SiCl2 adsorbed on Ru/Si-terminated CsCl-type RuSi(110) | rev-vdW-DF2 | shortest interfacial Si–Ru bond, adsorbate Si to surface Ru 2.42 Å | d_min(Si_ads-Si_surf) 2.91 Å | Cl–Si bond distance in the adsorbate 2.09 Å
adsorbed SiH3Cl on bare Ru(0001), coverage 0.99 per nm², reacted: split into SiCl (on Ru) and 3 × H (on Ru), 3 Si-H bonds opened | RPBE | closest bonding distance of adsorbate Si to surface Ru 2.36 Å